DFT results

loss of one I atom from adsorbed SiBr$_{2}$I to the surface, forming SiBr$_{2}$* and I*, on Si-terminated MoSi$_{2}$(112) in the tetragonal phase; r²SCAN+rVV10//rev-vdW-DF2 (remark: not checked against measurements); reaction energy for separately adsorbed reactants and products -0.49 eV
a-Si$_{3}$N$_{4}$ with an areal density of 4.3 per nm² for NH$_{2}$ and 4.3 per nm² for NH, reaction Ru(chd)(CO)3 → Ru(chd)(CO)2* + CO (Ru(chd)(CO)3 = tricarbonyl(1,3-cyclohexadiene)ruthenium), 1.16 nm² cell; rev-vdW-DF2//r²SCAN+rVV10 (remark: not checked against measurements; its edge-sharing tetrahedra may be unusually reactive; one patch of a glass that a learned potential made; the slab has a lower form); E(adsorbed products) − E(separated reactants) 0.31 eV; overall reaction energy, separated reactants to separated products 0.50 eV; byproduct desorption energy, E$_{des}$ 0.19 eV
conversion of adsorbed Mo(NH$_{3}$)Br$_{4}$ to adsorbed Mo(HBr)(NH$_{2}$)Br$_{3}$ on Mo/N-terminated β-Mo$_{2}$N(001); rev-vdW-DF2 (remark: this method puts whole depositions too far uphill); reaction energy for separately adsorbed reactants and products 1.21 eV
step in which adsorbed NiCl$_{2}$ and adsorbed SiCl$_{3}$ react to give adsorbed NiCl and adsorbed SiCl$_{4}$ on Ni/Si-terminated NiSi(111); rev-vdW-DF2 (remark: this method puts whole depositions too far uphill); reaction energy for separately adsorbed reactants and products 0.79 eV
the reaction Mo(EtCp)2* + H* → Mo(EtCp)* + EtCpH* on Mo(110), EtCpH: 1-ethylcyclopentadiene; rev-vdW-DF2 (remark: this method puts whole depositions too far uphill); reaction energy for separately adsorbed reactants and products 0.71 eV
hydroxylated (101) surface of α-cristobalite SiO$_{2}$, 4.9 OH nm⁻², all single silanols, reaction O-Hf(NEt2)3* + H → O-Hf(NEt2)2(NEtCHMe)* + H2 (hydrogen abstraction by a radical; following O-H* + Hf(NEt2)4 → O-Hf(NEt2)3* + HNEt2; the grafted Hf is bonded to one O and one OH of the surface), 1.63 nm² cell; ωB97M-V//r²SCAN+rVV10 (remark: not checked against measurements); reaction energy ΔE, separated reactants → separated products -0.61 eV; E(adsorbed products) − E(separated reactants), before desorption -0.67 eV; E$_{des}$ (product) 0.06 eV
CH$_{3}$OH_ads → CH$_{2}$OH_ads + H_ads on aluminum-terminated RuAl(100); optB88-vdW//rev-vdW-DF2 (remark: not checked against measurements); reaction energy for separately adsorbed reactants and products -0.18 eV
decomposition of surface-bound cyclo[C(C(C)(CH$_{3}$))CHCHC(CH$_{2}$)CHCH] to adsorbed cyclo[C(C(C)(CH$_{2}$))CHCHC(CH$_{2}$)CHCH] and adsorbed H over Ru(0001); rev-vdW-DF2 (remark: not checked against measurements); reaction energy for separately adsorbed reactants and products 0.04 eV
the reaction HCHO* → CH2* + O* on Al/Co-terminated CoAl(110); rev-vdW-DF2 (remark: not checked against measurements); reaction energy for separately adsorbed reactants and products -0.58 eV
the reaction HN(CH3)2* → N(CH3)2* + H* on Si-terminated PtSi(011) (axes b < a < c); rev-vdW-DF2 (remark: not checked against measurements); reaction energy for separately adsorbed reactants and products -0.39 eV
amorphous Al2O3 with 7.2 OH per nm², reaction O-H* + Hf(MeCp)2Me2 → O-Hf(MeCp)2Me* + CH4 (Hf(MeCp)2Me2 = dimethylbis(methylcyclopentadienyl)hafnium), 2.22 nm² cell; HSE06-D3(BJ)//r²SCAN+rVV10 (remark: not checked against measurements; one patch of a glass that a learned potential made; the slab has a lower form); E(adsorbed products) − E(separated reactants) -2.96 eV; overall reaction energy, separated reactants to separated products -2.70 eV; byproduct desorption energy, E$_{des}$ 0.26 eV
the reaction Ir(CH2CHCH2)2* → Ir(CH2CHCH2)(CH2CHCH)* + H* on Ir(111); rev-vdW-DF2 (remark: this method puts whole depositions too far uphill); reaction energy for separately adsorbed reactants and products -0.34 eV